r²SCAN run on LaPdGe2 [Cmcm] finished: bulk modulus = 97 GPa
r²SCAN run on tetragonal Cr5Si3 finished: bulk modulus = 140 GPa
r2SCAN+rVV10 run on Hg2ZnTe3 [Cc] finished: bulk modulus = 46 GPa
r²SCAN run on LiRuSb [P4/nmm] finished: bulk modulus = 54 GPa
r2SCAN+rVV10 run on Y3HgTe2 [Immm] finished: bulk modulus = 65 GPa
r2SCAN+rVV10 run on N4Sc2Zr3 [C2/m] finished: bulk modulus = 202 GPa
r²SCAN run on TiNb2Si6 [C222] finished: bulk modulus = 173 GPa
r²SCAN run on AlNbO4 [Pbcn] finished: bulk modulus = 249 GPa
r²SCAN run on Li4Se8Sn3 [R-3m] finished: bulk modulus = 38 GPa
r²SCAN run on LiMgPdSn-type CoFeSiV finished: bulk modulus = 241 GPa
r2SCAN+rVV10 run on CoTe2 [P-3m1] finished: bulk modulus = 54 GPa
r²SCAN run on RbZn2Sb2 [I4/mmm] finished: bulk modulus = 28 GPa
r²SCAN run on Bi4CsSe7 [C2/m] finished: bulk modulus = 20 GPa
r²SCAN run on CuGaS4Sn [I-4] finished: bulk modulus = 45 GPa
r2SCAN+rVV10 run on Ni2SSe2Ta [P21/m] finished: bulk modulus = 46 GPa
r2SCAN+rVV10 run on CdSbAs [P3m1] finished: bulk modulus = 54 GPa